Computed values

compound	symmetry	system	functional	remark	result
t-HfO2	-	-1.5% biaxial strain in the (110) plane	PET-OMAD-S (machine-learned potential)	-	energy relative to the unstrained cell 6.496 meV/atom; mean in-plane stress, positive in tension -6.708 GPa
α-GeS	-	+1.5% shear strain between [010] and [100]	optB88-vdW	-	energy relative to the unstrained cell 0.260 meV/atom; shear stress 0.252 GPa
MoPdNi2Ge2	P4mm	-0.5% uniaxial strain along [001]	SevenNet-l3i5 (machine-learned potential)	-	energy relative to the unstrained cell 0.170 meV/atom; uniaxial stress, positive in tension -0.785 GPa
FeSi-type RuSi	P213	-3% biaxial strain in the (111) plane, other dimensions held	GAM	-	energy relative to the unstrained cell 54.36 meV/atom; mean in-plane stress, positive in tension -23.98 GPa
ordered HgSe0.4Te0.6	R3m	+1.5% uniaxial strain along [1-100], other dimensions held	DFT (LDA)	-	energy relative to the unstrained cell 1.536 meV/atom; uniaxial stress, positive in tension 1.050 GPa
Ti6O	P-31m	+2% uniaxial strain along [11-20], other dimensions held	GFN1-xTB (tight binding)	-	energy relative to the unstrained cell 6.074 meV/atom; uniaxial stress, positive in tension 4.583 GPa
SeS	P1	+1.5% biaxial strain in the (010) plane	r2SCAN+D3(BJ)	doubtful: it relaxed to a cell whose proportions differ from the given one's by over 8%	energy relative to the unstrained cell 1.975 meV/atom; mean in-plane stress, positive in tension 0.817 GPa
Ga3Al2AsSb4	Imm2	-0.75% uniaxial strain along [010]	PET-OMat-S (machine-learned potential)	-	energy relative to the unstrained cell 0.390 meV/atom; uniaxial stress, positive in tension -0.582 GPa
In2PAs	P3m1	+2.4% biaxial strain in the (0001) plane	DFT-PBEsol	-	energy relative to the unstrained cell 11.67 meV/atom; mean in-plane stress, positive in tension 2.799 GPa
Ga3AlPAs3	P3m1	-1% biaxial strain in the (0001) plane	DFT-r2SCAN	-	energy relative to the unstrained cell 2.594 meV/atom; mean in-plane stress, positive in tension -1.911 GPa
InAl4N2P3	R3m	+1% biaxial strain in the (10-10) plane	DFT-PBEsol	-	energy relative to the unstrained cell 1.919 meV/atom; mean in-plane stress, positive in tension 1.802 GPa
CsRb2At3	P-3m1	+1% biaxial strain in the (0001) plane, other dimensions held	rSCAN	-	energy relative to the unstrained cell 0.635 meV/atom; mean in-plane stress, positive in tension 0.185 GPa
zinc-blende GaSb	F-43m	+6.75% shear strain between [110] and [001]	vdW-DF-C09	-	energy relative to the unstrained cell 15.15 meV/atom; shear stress 2.398 GPa
PdP2O6	Pmna	+3% uniaxial strain along [100], other dimensions held	DFT-r2SCAN	-	energy relative to the unstrained cell 5.969 meV/atom; uniaxial stress, positive in tension 4.686 GPa
magnetite (Fe3O4)	-	+3% uniaxial strain along [001]	DFT-PBEsol	doubtful	energy relative to the unstrained cell 2.603 meV/atom; uniaxial stress, positive in tension 3.334 GPa
Mg2CdZnO4	P-4m2	+1% uniaxial strain along [001]	DFT-r2SCAN	-	energy relative to the unstrained cell 0.199 meV/atom; uniaxial stress, positive in tension 0.511 GPa
ScGa2AlN4	Cmmm	+1% biaxial strain in the (010) plane	PET-MAD-S 1.6 (machine-learned potential)	-	energy relative to the unstrained cell 2.403 meV/atom; mean in-plane stress, positive in tension 3.937 GPa
InAlSTe	Pm	+0.5% biaxial strain in the (001) plane	PET-OMAD-S+D3(BJ) (machine-learned potential)	-	energy relative to the unstrained cell 0.229 meV/atom; mean in-plane stress, positive in tension 0.306 GPa
hexagonal perovskite BaNiO3	-	+1.5% biaxial strain in the (10-10) plane	MACE-MPA-0 (machine-learned potential)	-	energy relative to the unstrained cell 4.224 meV/atom; mean in-plane stress, positive in tension 3.254 GPa
Au2ZnSiS4	Pmn21	-2.4% biaxial strain in the (001) plane	PET-OMAD-S+D3(BJ) (machine-learned potential)	-	energy relative to the unstrained cell 7.152 meV/atom; mean in-plane stress, positive in tension -2.264 GPa
LaIn2BiTe4	P2/m	+1.2% biaxial strain in the (001) plane	SevenNet-l3i5 (machine-learned potential)	-	energy relative to the unstrained cell 1.024 meV/atom; mean in-plane stress, positive in tension 0.367 GPa
thortveitite-type In2Si2O7	-	-2.4% uniaxial strain along [010]	DFT-r2SCAN	-	energy relative to the unstrained cell 3.066 meV/atom; uniaxial stress, positive in tension -3.377 GPa
InBN2	P-4m2	+1.5% biaxial strain in the (110) plane	PBEsol+D3	-	energy relative to the unstrained cell 4.675 meV/atom; mean in-plane stress, positive in tension 5.228 GPa
CaGeO3 perovskite	Pnma	+0.5% uniaxial strain along [001]	r2SCAN+D3(BJ)	-	energy relative to the unstrained cell 0.222 meV/atom; uniaxial stress, positive in tension 1.392 GPa